Computed values

When HfRb$_{2}$Br$_{4}$I$_{2}$ (space group C2/m, no. 12) is calculated with AM05, the cell volume per atom is 40.8 Å³ per atom. When NaIF6 (space group R-3) is calculated with PBEsol+SOC, the cell volume per atom is 18.7 Å³ per atom. We ran GGA-PBEsol on K2Li4LaAcAs4 (space group C2/m) (-0.5% biaxial strain in the (001) plane) and found that its cell volume per atom is 24.5 Å³ per atom. We ran GGA-PBEsol on RuSc$_{2}$Mg$_{3}$ (space group P4/mmm, no. 123) and found that its cell volume per atom is 20.6 Å³ per atom. We ran GGA-PBEsol on RhLi$_{3}$O$_{4}$ (space group Cmmm, no. 65) ((010) plane strained biaxially by +1%) and found that its cell volume per atom is 8.8 Å³ per atom. When Sc5Co4Cu (space group P4/mmm) is calculated with HSE, the cell volume per atom is 15.4 Å³ per atom. When ordered CdTe$_{0.75}$Se$_{0.25}$ (space group P$\bar{4}$3m, no. 215) is calculated with r²SCAN, the cell volume per atom is 33.6 Å³ per atom. We ran r²SCAN+D4 on InSbSeTe$_{2}$ (space group C2/m, no. 12) and found that its cell volume per atom is 30.8 Å³ per atom. We ran r²SCAN+D4 on ordered CsAuZnTe$_{0.5}$Se$_{1.5}$ (space group Cm, no. 8) and found that its cell volume per atom is 30.1 Å³ per atom. When Zr4ZnSnC2 (space group P-6m2) is calculated with GGA-PBEsol, the cell volume per atom is 17.1 Å³ per atom. When ZnSc$_{2}$BaSe$_{5}$ (space group I4/mcm, no. 140) is calculated with PET-MAD-S 1.6 (machine-learned potential), the cell volume per atom is 23.2 Å³ per atom. When In$_{2}$CuAsSe$_{2}$ (space group I$\bar{4}$m2, no. 119) ((001) plane strained biaxially by +1.5%) is calculated with r²SCAN, the cell volume per atom is 26.2 Å³ per atom. We ran WC on B20 CoSi (uniaxially strained by +3% along [111]) and found that its cell volume per atom is 10.8 Å³ per atom. When ordered AlAs$_{0.5}$Sb$_{0.5}$ (space group P3m1, no. 156) is calculated with r²SCAN+rVV10, the cell volume per atom is 25.9 Å³ per atom. We ran SG4 on NbVB2 (space group Pmc21) and found that its cell volume per atom is 10.1 Å³ per atom. We ran vdW-DF2 on Sn$_{2}$MnCr$_{3}$ (space group P4mm, no. 99) and found that its cell volume per atom is 15.3 Å³ per atom.